According to HSE06 on r2SCAN+rVV10 geometries, a van der Waals heterostructure of monolayer HfSe<sub>2</sub> on polar monolayer Ga<sub>2</sub>Se<sub>3</sub> (α-In<sub>2</sub>Se<sub>3</sub> structure) (1×1/1×1 stack, matching strain applied to the polar layer, its polarization P switched away → toward HfSe<sub>2</sub>) (remark: not checked against measurements) has a change in valence band offset (HfSe<sub>2</sub> VBM minus polar-layer VBM) of -1.355 eV, a shift in CB offset, HfSe<sub>2</sub> edge minus polar-layer edge of -1.211 eV and an average ESP shift at HfSe<sub>2</sub> sites relative to polar-layer sites of 1.307 V.